Simulation summary

MACE-MPA-0 (machine-learned potential) gives neutral Ni on the Zn site (NiZn) in RhNiZn₂ (P4/mmm) (32-site supercell, all Δμ = 0 relative to the elemental phases) a ΔEf of 1.11 eV.
DFT (PBEsol) gives neutral Fe on the In site (FeIn) in Fe₆ZnInN₂ (Fm3̄m) (40-site supercell, all Δμ = 0 relative to the elemental phases) a ΔEf of 0.25 eV.
hybrid DFT (HSE06) gives a neutral B interstitial in Au3Cu13 (Amm2) (32-atom cell, Au-rich) (remark: doubtful: it includes the strain energy of another functional's geometry) a ΔEf of 2.15 eV.
hybrid DFT (HSE06) gives neutral Se on the Te site (SeTe) (next to 3 Hg and 1 Zn) in Hg₃Zn₃Se₂Te₄ (Cm) (36-site supercell, all Δμ = 0 relative to the elemental phases) (remark: doubtful: it includes the strain energy of another functional's geometry) a ΔEf of -0.24 eV.
DFT (r2SCAN) gives neutral Ga on the Sc site (GaSc) (8-fold site) in Sc₄PdCu₂Ga (R3̄m) (32-site supercell, all Δμ = 0 relative to the elemental phases) a ΔEf of 0.85 eV.
hybrid DFT (HSE06) predicts that neutral In on the Zn site (InZn) in Zn₂In₃ (P6₃/mmc) (supercell of 30 atoms, under zinc-rich conditions) (remark: doubtful: it includes the strain energy of another functional's geometry) has a ΔEf of 0.16 eV.
r2SCAN+D3(BJ) gives neutral Br on the Li site (BrLi) in Li₂PdBr₆ (P3̄1m) (27-site supercell, all Δμ = 0 relative to the elemental phases) (remark: doubtful) a ΔEf of 5.64 eV.
DFT (r2SCAN) gives a neutral Ga vacancy (site 1 of 2) in Zn2Ga3Al6 (R-3m) (44-atom cell, from the pure elements) a ΔEf of 0.13 eV.